Relaxed structures from a DFT study of the reaction BH2* → BH* + H* (decomposition of an adsorbed fragment; the group's H moves to a surface Si atom that is three or more bonds from its site, and its B atom bonds to a surface Si atom that is two bonds from its site) at two neighbouring rebonded atoms at a step's foot (Si-BH2 and Si-H) on otherwise clean Si(001)-2×1 with rebonded SB steps

They can include metastable forms and reference structures, such as a clean host or a free molecule. Learned potentials proposed many of the starting structures, and made any amorphous part.

A slab (BH67Si204), relaxed in r2SCAN+rVV10 with the first 128 atoms held:
272
Lattice="15.3748 0 0 0 30.7495 0 0 0 22.5" pbc="T T F"
H 1.922 0.789 6
H 5.766 0.789 6
H 9.609 0.789 6
H 13.453 0.789 6
H 1.922 3.055 6
H 5.766 3.055 6
H 9.609 3.055 6
H 13.453 3.055 6
H 1.922 4.633 6
H 5.766 4.633 6
H 9.609 4.633 6
H 13.453 4.633 6
H 1.922 6.899 6
H 5.766 6.899 6
H 9.609 6.899 6
H 13.453 6.899 6
H 1.922 8.476 6
H 5.766 8.476 6
H 9.609 8.476 6
H 13.453 8.476 6
H 1.922 10.742 6
H 5.766 10.742 6
H 9.609 10.742 6
H 13.453 10.742 6
H 1.922 12.32 6
H 5.766 12.32 6
H 9.609 12.32 6
H 13.453 12.32 6
H 1.922 14.586 6
H 5.766 14.586 6
H 9.609 14.586 6
H 13.453 14.586 6
H 1.922 16.164 6
H 5.766 16.164 6
H 9.609 16.164 6
H 13.453 16.164 6
H 1.922 18.43 6
H 5.766 18.43 6
H 9.609 18.43 6
H 13.453 18.43 6
H 1.922 20.007 6
H 5.766 20.007 6
H 9.609 20.007 6
H 13.453 20.007 6
H 1.922 22.273 6
H 5.766 22.273 6
H 9.609 22.273 6
H 13.453 22.273 6
H 1.922 23.851 6
H 5.766 23.851 6
H 9.609 23.851 6
H 13.453 23.851 6
H 1.922 26.117 6
H 5.766 26.117 6
H 9.609 26.117 6
H 13.453 26.117 6
H 1.922 27.695 6
H 5.766 27.695 6
H 9.609 27.695 6
H 13.453 27.695 6
H 1.922 29.961 6
H 5.766 29.961 6
H 9.609 29.961 6
H 13.453 29.961 6
Si 1.922 1.922 6.968
Si 5.766 1.922 6.968
Si 9.609 1.922 6.968
Si 13.453 1.922 6.968
Si 1.922 5.766 6.968
Si 5.766 5.766 6.968
Si 9.609 5.766 6.968
Si 13.453 5.766 6.968
Si 1.922 9.609 6.968
Si 5.766 9.609 6.968
Si 9.609 9.609 6.968
Si 13.453 9.609 6.968
Si 1.922 13.453 6.968
Si 5.766 13.453 6.968
Si 9.609 13.453 6.968
Si 13.453 13.453 6.968
Si 1.922 17.297 6.968
Si 5.766 17.297 6.968
Si 9.609 17.297 6.968
Si 13.453 17.297 6.968
Si 1.922 21.14 6.968
Si 5.766 21.14 6.968
Si 9.609 21.14 6.968
Si 13.453 21.14 6.968
Si 1.922 24.984 6.968
Si 5.766 24.984 6.968
Si 9.609 24.984 6.968
Si 13.453 24.984 6.968
Si 1.922 28.828 6.968
Si 5.766 28.828 6.968
Si 9.609 28.828 6.968
Si 13.453 28.828 6.968
Si 0 1.922 8.327
Si 3.844 1.922 8.327
Si 7.687 1.922 8.327
Si 11.531 1.922 8.327
Si 0 5.766 8.327
Si 3.844 5.766 8.327
Si 7.687 5.766 8.327
Si 11.531 5.766 8.327
Si 0 9.609 8.327
Si 3.844 9.609 8.327
Si 7.687 9.609 8.327
Si 11.531 9.609 8.327
Si 0 13.453 8.327
Si 3.844 13.453 8.327
Si 7.687 13.453 8.327
Si 11.531 13.453 8.327
Si 0 17.297 8.327
Si 3.844 17.297 8.327
Si 7.687 17.297 8.327
Si 11.531 17.297 8.327
Si 0 21.14 8.327
Si 3.844 21.14 8.327
Si 7.687 21.14 8.327
Si 11.531 21.14 8.327
Si 0 24.984 8.327
Si 3.844 24.984 8.327
Si 7.687 24.984 8.327
Si 11.531 24.984 8.327
Si 0 28.828 8.327
Si 3.844 28.828 8.327
Si 7.687 28.828 8.327
Si 11.531 28.828 8.327
Si 7.685 3.833 9.62
Si 15.372 3.835 9.612
Si 3.847 3.85 9.629
Si 11.524 3.851 9.627
Si 3.832 11.536 9.62
Si 7.691 11.531 9.608
Si 11.542 11.513 9.628
Si 0.015 26.906 9.619
Si 3.891 26.921 9.618
Si 7.701 26.907 9.618
Si 11.581 26.922 9.618
Si 0.004 11.52 9.653
Si 3.866 15.379 9.66
Si 7.669 15.381 9.67
Si 11.552 15.371 9.677
Si 15.347 15.371 9.674
Si 3.885 19.218 9.714
Si 7.66 19.218 9.711
Si 11.558 19.221 9.713
Si 15.346 19.218 9.711
Si 3.848 23.059 9.676
Si 7.647 23.061 9.672
Si 11.537 23.062 9.672
Si 15.329 23.065 9.665
Si 0.01 7.715 9.812
Si 3.817 7.7 9.758
Si 7.705 7.69 9.766
Si 11.521 7.723 9.801
Si -0.001 30.723 9.784
Si 3.834 30.733 9.786
Si 7.685 30.724 9.778
Si 11.536 30.734 9.787
Si 1.913 3.843 10.941
Si 13.455 3.845 10.942
Si 9.597 3.877 10.95
Si 9.603 11.425 10.909
Si 5.768 11.63 10.901
Si 1.926 15.35 10.945
Si 1.957 26.93 10.888
Si 9.645 26.939 10.884
Si 5.772 3.878 10.952
Si 1.936 11.463 10.97
Si 13.45 11.534 10.965
Si 9.607 15.341 10.971
Si 1.929 19.222 11.007
Si 9.606 19.215 11.016
Si 1.89 23.072 10.954
Si 9.59 23.078 10.96
Si 5.803 26.86 10.969
Si 13.493 26.866 10.971
Si 5.755 7.677 11.121
Si 13.45 15.381 11.094
Si 5.76 15.455 11.062
Si 5.743 23.021 11.084
Si 13.431 23.03 11.078
Si 13.448 7.77 11.237
Si 5.777 19.231 11.187
Si 13.453 19.226 11.176
Si 1.912 30.696 11.23
Si 5.763 30.659 11.209
Si 9.604 30.676 11.21
Si 13.458 30.686 11.23
Si 9.588 7.739 11.259
Si 1.948 7.771 11.268
Si 5.756 9.769 12.246
Si 9.607 13.348 12.178
Si 1.925 25.034 12.21
Si 9.614 25.045 12.204
Si 1.927 13.427 12.261
Si 5.802 13.493 12.305
Si 1.926 17.252 12.29
Si 9.594 17.256 12.32
Si 1.905 21.173 12.305
Si 9.587 21.172 12.31
Si 5.799 1.971 12.426
Si 9.571 1.981 12.425
Si 13.354 5.698 12.448
Si 13.439 13.407 12.371
Si 5.738 24.979 12.356
Si 13.427 24.985 12.362
Si 1.806 2.009 12.454
Si 13.565 2.004 12.454
Si 2.029 5.687 12.455
Si 5.712 5.687 12.452
Si 9.657 5.674 12.457
Si 13.439 17.258 12.536
Si 2.005 28.632 12.54
Si 9.692 28.633 12.538
Si 9.483 9.791 12.613
Si 13.504 9.828 12.56
Si 5.775 17.28 12.573
Si 5.769 21.182 12.572
Si 13.463 21.185 12.557
Si 5.657 28.613 12.555
Si 13.351 28.623 12.554
Si 1.975 9.811 12.673
Si 3.82 2.93 13.189
Si 11.555 2.927 13.191
Si 0.001 4.802 13.191
Si 7.682 27.728 13.347
Si 15.372 27.723 13.344
Si 3.871 13.053 13.546
Si 7.682 2.725 13.577
Si 7.683 5.13 13.628
Si 0.01 12.884 13.617
Si 11.474 12.963 13.598
Si 7.738 13.132 13.566
Si 0.042 25.279 13.58
Si 7.725 25.275 13.571
Si 3.803 25.457 13.618
Si 11.492 25.511 13.614
Si 11.489 10.483 13.733
Si 4.014 10.611 13.786
Si 7.505 10.68 13.784
Si 7.795 17.136 13.847
Si 11.43 17.143 13.818
Si 0.088 17.153 13.783
Si 3.734 17.222 13.817
Si 3.725 21.226 13.801
Si 7.795 21.337 13.839
Si 11.431 21.332 13.796
Si 0.102 21.405 13.834
Si 15.373 2.568 13.895
Si 11.518 5.149 13.852
Si 3.862 5.151 13.861
Si 0.021 10.428 13.96
Si 3.812 27.965 13.987
Si 11.505 27.997 13.992
B 5.783 9.826 14.335
Si 0.834 14.94 14.416
Si 10.539 14.978 14.44
Si 2.903 23.43 14.425
Si 10.553 23.507 14.404
Si 10.584 19.243 14.534
Si 0.933 19.276 14.516
H 5.788 8.668 14.65
Si 3.113 15.038 14.614
Si 8.367 19.238 14.856
H 7.676 5.599 15.044
Si 8.32 15.036 14.963
Si 3.143 19.232 15.025
Si 8.332 23.419 15.034
Si 0.671 23.439 15.072
H 11.515 10.053 15.161

A slab (BH67Si204), relaxed in r2SCAN+rVV10 with the first 128 atoms held:
272
Lattice="15.3748 0 0 0 30.7495 0 0 0 22.5" pbc="T T F"
H 1.922 0.789 6
H 5.766 0.789 6
H 9.609 0.789 6
H 13.453 0.789 6
H 1.922 3.055 6
H 5.766 3.055 6
H 9.609 3.055 6
H 13.453 3.055 6
H 1.922 4.633 6
H 5.766 4.633 6
H 9.609 4.633 6
H 13.453 4.633 6
H 1.922 6.899 6
H 5.766 6.899 6
H 9.609 6.899 6
H 13.453 6.899 6
H 1.922 8.476 6
H 5.766 8.476 6
H 9.609 8.476 6
H 13.453 8.476 6
H 1.922 10.742 6
H 5.766 10.742 6
H 9.609 10.742 6
H 13.453 10.742 6
H 1.922 12.32 6
H 5.766 12.32 6
H 9.609 12.32 6
H 13.453 12.32 6
H 1.922 14.586 6
H 5.766 14.586 6
H 9.609 14.586 6
H 13.453 14.586 6
H 1.922 16.164 6
H 5.766 16.164 6
H 9.609 16.164 6
H 13.453 16.164 6
H 1.922 18.43 6
H 5.766 18.43 6
H 9.609 18.43 6
H 13.453 18.43 6
H 1.922 20.007 6
H 5.766 20.007 6
H 9.609 20.007 6
H 13.453 20.007 6
H 1.922 22.273 6
H 5.766 22.273 6
H 9.609 22.273 6
H 13.453 22.273 6
H 1.922 23.851 6
H 5.766 23.851 6
H 9.609 23.851 6
H 13.453 23.851 6
H 1.922 26.117 6
H 5.766 26.117 6
H 9.609 26.117 6
H 13.453 26.117 6
H 1.922 27.695 6
H 5.766 27.695 6
H 9.609 27.695 6
H 13.453 27.695 6
H 1.922 29.961 6
H 5.766 29.961 6
H 9.609 29.961 6
H 13.453 29.961 6
Si 1.922 1.922 6.968
Si 5.766 1.922 6.968
Si 9.609 1.922 6.968
Si 13.453 1.922 6.968
Si 1.922 5.766 6.968
Si 5.766 5.766 6.968
Si 9.609 5.766 6.968
Si 13.453 5.766 6.968
Si 1.922 9.609 6.968
Si 5.766 9.609 6.968
Si 9.609 9.609 6.968
Si 13.453 9.609 6.968
Si 1.922 13.453 6.968
Si 5.766 13.453 6.968
Si 9.609 13.453 6.968
Si 13.453 13.453 6.968
Si 1.922 17.297 6.968
Si 5.766 17.297 6.968
Si 9.609 17.297 6.968
Si 13.453 17.297 6.968
Si 1.922 21.14 6.968
Si 5.766 21.14 6.968
Si 9.609 21.14 6.968
Si 13.453 21.14 6.968
Si 1.922 24.984 6.968
Si 5.766 24.984 6.968
Si 9.609 24.984 6.968
Si 13.453 24.984 6.968
Si 1.922 28.828 6.968
Si 5.766 28.828 6.968
Si 9.609 28.828 6.968
Si 13.453 28.828 6.968
Si 0 1.922 8.327
Si 3.844 1.922 8.327
Si 7.687 1.922 8.327
Si 11.531 1.922 8.327
Si 0 5.766 8.327
Si 3.844 5.766 8.327
Si 7.687 5.766 8.327
Si 11.531 5.766 8.327
Si 0 9.609 8.327
Si 3.844 9.609 8.327
Si 7.687 9.609 8.327
Si 11.531 9.609 8.327
Si 0 13.453 8.327
Si 3.844 13.453 8.327
Si 7.687 13.453 8.327
Si 11.531 13.453 8.327
Si 0 17.297 8.327
Si 3.844 17.297 8.327
Si 7.687 17.297 8.327
Si 11.531 17.297 8.327
Si 0 21.14 8.327
Si 3.844 21.14 8.327
Si 7.687 21.14 8.327
Si 11.531 21.14 8.327
Si 0 24.984 8.327
Si 3.844 24.984 8.327
Si 7.687 24.984 8.327
Si 11.531 24.984 8.327
Si 0 28.828 8.327
Si 3.844 28.828 8.327
Si 7.687 28.828 8.327
Si 11.531 28.828 8.327
Si -0.001 3.834 9.614
Si 7.687 3.836 9.614
Si 3.847 3.85 9.627
Si 11.526 3.851 9.626
Si -0.001 11.514 9.642
Si 3.85 11.53 9.606
Si 7.679 11.53 9.606
Si 11.53 11.516 9.636
Si 0.014 26.907 9.618
Si 3.892 26.922 9.618
Si 7.702 26.907 9.618
Si 11.581 26.922 9.618
Si 3.857 15.38 9.669
Si 7.671 15.381 9.67
Si 11.551 15.377 9.675
Si 15.352 15.377 9.679
Si 3.875 19.22 9.716
Si 7.661 19.218 9.712
Si 11.563 19.219 9.716
Si 15.346 19.217 9.712
Si 3.85 23.061 9.673
Si 7.647 23.063 9.668
Si 11.538 23.06 9.673
Si 15.334 23.063 9.668
Si 0.009 7.716 9.814
Si 3.823 7.699 9.757
Si 7.709 7.692 9.769
Si 11.52 7.724 9.803
Si 3.834 30.734 9.787
Si 7.685 30.724 9.779
Si 11.535 30.734 9.787
Si 15.373 30.724 9.785
Si 1.917 3.84 10.942
Si 13.456 3.845 10.944
Si 5.774 3.874 10.942
Si 9.599 3.875 10.941
Si 1.948 11.442 10.922
Si 9.581 11.439 10.912
Si 5.764 11.639 10.912
Si 1.956 26.933 10.887
Si 9.645 26.931 10.884
Si 13.452 11.556 10.965
Si 1.922 15.354 10.972
Si 9.61 15.355 10.97
Si 1.92 19.21 11.015
Si 9.609 19.21 11.015
Si 1.899 23.07 10.955
Si 9.587 23.07 10.956
Si 5.804 26.862 10.97
Si 13.493 26.862 10.972
Si 5.758 7.677 11.123
Si 13.449 15.408 11.09
Si 5.763 15.453 11.061
Si 5.746 23.027 11.078
Si 13.433 23.023 11.079
Si 13.448 7.763 11.244
Si 5.772 19.233 11.182
Si 13.458 19.221 11.186
Si 1.911 30.697 11.233
Si 5.763 30.664 11.211
Si 9.604 30.677 11.213
Si 13.456 30.686 11.232
Si 1.95 7.748 11.264
Si 9.595 7.741 11.267
Si 5.761 9.772 12.249
Si 1.929 13.367 12.186
Si 9.608 13.363 12.175
Si 1.93 25.037 12.205
Si 9.616 25.037 12.204
Si 5.766 13.502 12.324
Si 1.918 17.257 12.327
Si 9.606 17.256 12.327
Si 1.903 21.168 12.303
Si 9.59 21.168 12.304
Si 5.794 1.984 12.415
Si 9.572 1.992 12.419
Si 5.709 5.678 12.449
Si 13.443 13.439 12.361
Si 5.741 24.982 12.357
Si 13.428 24.979 12.359
Si 1.802 2.007 12.465
Si 13.566 2.003 12.462
Si 2.025 5.675 12.461
Si 9.662 5.667 12.456
Si 13.356 5.691 12.459
Si 2.004 28.634 12.541
Si 9.693 28.629 12.539
Si 2.045 9.801 12.634
Si 9.497 9.803 12.618
Si 13.449 9.84 12.558
Si 5.761 17.283 12.565
Si 13.447 17.263 12.57
Si 5.776 21.188 12.563
Si 13.462 21.182 12.565
Si 5.658 28.616 12.556
Si 13.349 28.621 12.556
Si 3.811 2.938 13.189
Si 11.56 2.936 13.192
Si -0.001 4.785 13.199
Si 7.683 27.728 13.348
Si 15.371 27.723 13.342
Si 7.724 13.094 13.545
Si 7.68 2.728 13.592
Si 7.683 5.129 13.626
Si 11.462 13.049 13.581
Si 0.056 13.06 13.576
Si 3.813 13.096 13.552
Si 0.044 25.273 13.573
Si 7.73 25.276 13.572
Si 3.806 25.479 13.615
Si 11.491 25.478 13.614
Si 0.047 10.588 13.716
Si 11.479 10.564 13.758
Si 4.029 10.655 13.796
Si 7.51 10.652 13.786
Si 0.096 17.158 13.828
Si 3.739 17.183 13.831
Si 7.782 17.171 13.825
Si 11.422 17.17 13.837
Si 3.735 21.276 13.788
Si 11.421 21.277 13.792
Si 0.111 21.374 13.827
Si 7.798 21.377 13.828
Si 15.37 2.554 13.917
Si 3.863 5.155 13.871
Si 11.517 5.153 13.868
Si 3.813 27.98 13.994
Si 11.504 27.977 13.988
B 5.772 9.826 14.339
Si 2.895 23.461 14.423
Si 10.572 23.463 14.42
H 5.769 8.667 14.651
Si 0.788 15.031 14.735
Si 8.45 15.047 14.743
Si 10.741 15.037 14.733
Si 3.085 15.052 14.739
Si 0.793 19.261 14.718
Si 8.471 19.267 14.732
Si 3.06 19.24 14.838
Si 10.74 19.236 14.827
H 7.677 5.608 15.039
Si 0.666 23.426 15.046
Si 8.345 23.429 15.049
H 11.516 10.105 15.177

A slab (BH67Si204), relaxed in r2SCAN+rVV10 with the first 128 atoms held:
272
Lattice="15.3748 0 0 0 30.7495 0 0 0 22.5" pbc="T T F"
H 1.922 0.789 6
H 5.766 0.789 6
H 9.609 0.789 6
H 13.453 0.789 6
H 1.922 3.055 6
H 5.766 3.055 6
H 9.609 3.055 6
H 13.453 3.055 6
H 1.922 4.633 6
H 5.766 4.633 6
H 9.609 4.633 6
H 13.453 4.633 6
H 1.922 6.899 6
H 5.766 6.899 6
H 9.609 6.899 6
H 13.453 6.899 6
H 1.922 8.476 6
H 5.766 8.476 6
H 9.609 8.476 6
H 13.453 8.476 6
H 1.922 10.742 6
H 5.766 10.742 6
H 9.609 10.742 6
H 13.453 10.742 6
H 1.922 12.32 6
H 5.766 12.32 6
H 9.609 12.32 6
H 13.453 12.32 6
H 1.922 14.586 6
H 5.766 14.586 6
H 9.609 14.586 6
H 13.453 14.586 6
H 1.922 16.164 6
H 5.766 16.164 6
H 9.609 16.164 6
H 13.453 16.164 6
H 1.922 18.43 6
H 5.766 18.43 6
H 9.609 18.43 6
H 13.453 18.43 6
H 1.922 20.007 6
H 5.766 20.007 6
H 9.609 20.007 6
H 13.453 20.007 6
H 1.922 22.273 6
H 5.766 22.273 6
H 9.609 22.273 6
H 13.453 22.273 6
H 1.922 23.851 6
H 5.766 23.851 6
H 9.609 23.851 6
H 13.453 23.851 6
H 1.922 26.117 6
H 5.766 26.117 6
H 9.609 26.117 6
H 13.453 26.117 6
H 1.922 27.695 6
H 5.766 27.695 6
H 9.609 27.695 6
H 13.453 27.695 6
H 1.922 29.961 6
H 5.766 29.961 6
H 9.609 29.961 6
H 13.453 29.961 6
Si 1.922 1.922 6.968
Si 5.766 1.922 6.968
Si 9.609 1.922 6.968
Si 13.453 1.922 6.968
Si 1.922 5.766 6.968
Si 5.766 5.766 6.968
Si 9.609 5.766 6.968
Si 13.453 5.766 6.968
Si 1.922 9.609 6.968
Si 5.766 9.609 6.968
Si 9.609 9.609 6.968
Si 13.453 9.609 6.968
Si 1.922 13.453 6.968
Si 5.766 13.453 6.968
Si 9.609 13.453 6.968
Si 13.453 13.453 6.968
Si 1.922 17.297 6.968
Si 5.766 17.297 6.968
Si 9.609 17.297 6.968
Si 13.453 17.297 6.968
Si 1.922 21.14 6.968
Si 5.766 21.14 6.968
Si 9.609 21.14 6.968
Si 13.453 21.14 6.968
Si 1.922 24.984 6.968
Si 5.766 24.984 6.968
Si 9.609 24.984 6.968
Si 13.453 24.984 6.968
Si 1.922 28.828 6.968
Si 5.766 28.828 6.968
Si 9.609 28.828 6.968
Si 13.453 28.828 6.968
Si 0 1.922 8.327
Si 3.844 1.922 8.327
Si 7.687 1.922 8.327
Si 11.531 1.922 8.327
Si 0 5.766 8.327
Si 3.844 5.766 8.327
Si 7.687 5.766 8.327
Si 11.531 5.766 8.327
Si 0 9.609 8.327
Si 3.844 9.609 8.327
Si 7.687 9.609 8.327
Si 11.531 9.609 8.327
Si 0 13.453 8.327
Si 3.844 13.453 8.327
Si 7.687 13.453 8.327
Si 11.531 13.453 8.327
Si 0 17.297 8.327
Si 3.844 17.297 8.327
Si 7.687 17.297 8.327
Si 11.531 17.297 8.327
Si 0 21.14 8.327
Si 3.844 21.14 8.327
Si 7.687 21.14 8.327
Si 11.531 21.14 8.327
Si 0 24.984 8.327
Si 3.844 24.984 8.327
Si 7.687 24.984 8.327
Si 11.531 24.984 8.327
Si 0 28.828 8.327
Si 3.844 28.828 8.327
Si 7.687 28.828 8.327
Si 11.531 28.828 8.327
Si 0.001 3.833 9.614
Si 7.686 3.834 9.616
Si 3.842 3.854 9.616
Si 11.533 3.854 9.615
Si 0.003 11.512 9.636
Si 3.823 11.534 9.61
Si 7.692 11.545 9.634
Si 11.546 11.52 9.646
Si 0.013 26.907 9.617
Si 3.889 26.922 9.618
Si 7.699 26.908 9.618
Si 11.576 26.922 9.621
Si 3.86 15.378 9.66
Si 7.653 15.377 9.654
Si 11.575 15.368 9.665
Si 15.369 15.37 9.675
Si 3.866 19.218 9.712
Si 7.642 19.217 9.711
Si 11.559 19.219 9.715
Si 15.349 19.217 9.707
Si 3.847 23.059 9.677
Si 7.652 23.061 9.674
Si 11.54 23.059 9.674
Si 15.337 23.063 9.669
Si 0.016 7.712 9.814
Si 3.814 7.699 9.762
Si 7.702 7.687 9.763
Si 11.531 7.723 9.804
Si 3.84 30.737 9.792
Si 7.685 30.724 9.784
Si 11.529 30.737 9.793
Si 15.373 30.724 9.784
Si 1.92 3.844 10.942
Si 5.765 3.839 10.939
Si 9.609 3.845 10.936
Si 13.454 3.845 10.94
Si 1.924 11.428 10.945
Si 5.746 11.627 10.902
Si 9.609 15.363 10.913
Si 1.954 26.941 10.888
Si 9.638 26.945 10.891
Si 9.617 11.465 10.963
Si 13.466 11.51 10.965
Si 1.937 15.334 10.973
Si 1.918 19.208 11.016
Si 9.595 19.223 11.006
Si 1.897 23.074 10.965
Si 9.595 23.075 10.966
Si 5.802 26.866 10.97
Si 13.49 26.864 10.97
Si 5.758 7.683 11.121
Si 5.758 15.44 11.054
Si 13.469 15.369 11.081
Si 5.747 23.022 11.082
Si 13.434 23.023 11.08
Si 9.587 7.745 11.247
Si 13.456 7.768 11.243
Si 5.753 19.219 11.186
Si 13.458 19.215 11.174
Si 1.912 30.703 11.228
Si 5.767 30.688 11.226
Si 9.6 30.706 11.228
Si 13.456 30.689 11.227
Si 1.95 7.774 11.281
Si 1.924 13.361 12.211
Si 9.58 13.446 12.239
Si 1.924 25.044 12.204
Si 9.622 25.044 12.205
Si 5.762 9.773 12.254
Si 5.726 13.484 12.305
Si 1.926 17.252 12.318
Si 9.567 17.251 12.268
Si 1.9 21.16 12.312
Si 9.594 21.17 12.326
Si 13.356 5.691 12.449
Si 13.516 13.396 12.354
Si 5.728 24.981 12.354
Si 13.43 24.982 12.359
Si 1.81 2.009 12.459
Si 5.865 2.001 12.455
Si 9.5 2.015 12.458
Si 13.556 2.004 12.456
Si 2.032 5.683 12.455
Si 5.66 5.684 12.452
Si 9.713 5.678 12.458
Si 13.47 17.236 12.521
Si 2.005 28.644 12.535
Si 9.691 28.648 12.541
Si 9.481 9.793 12.632
Si 13.564 9.823 12.575
Si 5.734 17.262 12.563
Si 5.763 21.176 12.561
Si 13.473 21.173 12.557
Si 5.661 28.626 12.552
Si 13.352 28.626 12.551
Si 1.957 9.817 12.672
Si 3.84 2.902 13.19
Si 11.531 2.904 13.191
Si 0.005 4.789 13.192
Si 7.684 4.785 13.187
Si -0.001 27.729 13.337
Si 7.683 27.743 13.35
Si 0.06 12.857 13.634
Si 11.559 12.899 13.571
Si 3.801 13.124 13.58
Si 7.662 13.088 13.557
Si 0.042 25.284 13.578
Si 7.721 25.278 13.559
Si 3.798 25.485 13.617
Si 11.494 25.492 13.611
Si 11.516 10.426 13.721
Si 11.425 17.065 13.731
Si 7.494 10.64 13.803
Si 4.001 10.671 13.781
Si 0.096 17.117 13.806
Si 3.722 17.057 13.846
Si 7.772 17.155 13.795
Si 3.73 21.262 13.795
Si 7.785 21.295 13.84
Si 11.446 21.279 13.805
Si 0.107 21.383 13.843
Si 7.679 2.557 13.905
Si 15.37 2.558 13.907
Si 3.845 5.129 13.902
Si 11.539 5.134 13.897
Si 3.814 27.984 13.983
Si 11.507 27.99 13.985
Si 0.046 10.378 14.073
B 5.734 9.836 14.341
Si 0.951 14.905 14.404
Si 10.632 14.862 14.389
Si 2.886 23.462 14.411
Si 10.593 23.464 14.412
Si 10.565 19.165 14.498
H 5.731 8.676 14.65
Si 0.826 19.243 14.587
Si 3.055 19.178 14.725
Si 8.286 15.004 14.863
Si 8.357 19.201 14.904
Si 8.363 23.39 14.945
Si 3.185 14.995 15.012
Si 0.66 23.438 15.056
H 11.53 10.064 15.168
H 8.048 15.06 16.334
